First-principles data

| compound | space group | theory | calculated density [g/cc] | formation energy ΔE_cp relative to the most competing phases [meV atom⁻¹] | cohesion energy [eV/atom] |
|---|---|---|---|---|---|
| BaZr4(AsO4)6 | R-3 | r2SCAN meta-GGA | 3.90 | -14 | 5.48 |